{"compound": "dissociation of SiCl₂OC(CH₃)(CHC(CH₃)(O))* into acac* and SiCl₂* on Si-terminated RhSi(011) (MnP structure, b < a < c setting)", "system": "acac: acetylacetonate", "method": "rev-vdW-DF2", "remark": "not checked against measurements", "ΔE_rxn (species adsorbed separately) [eV]": 0.34}